DFT results

GW (G0W0 from r2SCAN) predicts that hexagonal Cs₃AuO (space group No. 194) has a quasiparticle renormalization factor Z at the VBM of 0.66, a quasiparticle residue at the bottom of the conduction band of 0.80, a calculated E_g (with SOC) of 2.50 eV and a calculated minimum vertical band gap in the presence of SOC of 2.50 eV.

GW (G0W0 from r2SCAN) predicts that InAl7N8 (space group Cm) has a quasiparticle renormalization factor Z at the VBM of 0.79, a quasiparticle residue at the bottom of the conduction band of 0.83 and a calculated E_g (with SOC) of 5.11 eV.

GW (G0W0 from r2SCAN) predicts that monoclinic LaCuTeS (space group No. 14) has a quasiparticle renormalization factor Z at the VBM of 0.74 and a quasiparticle residue at the bottom of the conduction band of 0.76.

GW (G0W0 from r2SCAN) gives tetragonal Ag₂ZnGeTe₄ (space group No. 82) a quasiparticle renormalization factor Z at the VBM of 0.74 and a quasiparticle residue at the bottom of the conduction band of 0.75.

GW (G0W0 from HSE06) gives orthorhombic Cu₂HgSnSe₂S₂ (space group No. 42) a quasiparticle renormalization factor Z at the VBM of 0.72 and a quasiparticle residue at the bottom of the conduction band of 0.76.

GW (G0W0 from r2SCAN) predicts that cubic BiRhSe (space group No. 198) has a quasiparticle renormalization factor Z at the VBM of 0.76 and a quasiparticle residue at the bottom of the conduction band of 0.74.

GW (G0W0 from r2SCAN) predicts that La4O4Se3 (space group Amm2) has a quasiparticle renormalization factor Z at the VBM of 0.76 and a quasiparticle residue at the bottom of the conduction band of 0.77.

GW (G0W0 from r2SCAN) gives chalcopyrite AgInSe₂ (space group No. 122) a quasiparticle renormalization factor Z at the VBM of 0.71 and a quasiparticle residue at the bottom of the conduction band of 0.74.

GW (G0W0 from r2SCAN) predicts that monoclinic Cu₂Al₂TeSe₃ (space group No. 5) has a quasiparticle renormalization factor Z at the VBM of 0.73 and a quasiparticle residue at the bottom of the conduction band of 0.80.

GW (G0W0 from r2SCAN) predicts that triclinic Hf₇TiO₁₆ (space group No. 1) has a quasiparticle renormalization factor Z at the VBM of 0.77, a quasiparticle residue at the bottom of the conduction band of 0.74 and a calculated E_g (with SOC) of 5.12 eV.

GW (G0W0 from HSE06) gives CuInSe2 (space group P-4m2) a quasiparticle renormalization factor Z at the VBM of 0.74 and a quasiparticle residue at the bottom of the conduction band of 0.79.

GW (G0W0 from HSE06) gives orthorhombic Cu₃AsS₄ a quasiparticle renormalization factor Z at the VBM of 0.74 and a quasiparticle residue at the bottom of the conduction band of 0.77.

GW (G0W0 from HSE06) predicts that trigonal Ca₃Cu₂Zn₂P₄ (space group No. 164) has a quasiparticle renormalization factor Z at the VBM of 0.77 and a quasiparticle residue at the bottom of the conduction band of 0.79.

GW (G0W0 from r2SCAN) predicts that monoclinic Ag₂ZnSiO₄ (space group No. 7) has a quasiparticle renormalization factor Z at the VBM of 0.76 and a quasiparticle residue at the bottom of the conduction band of 0.82.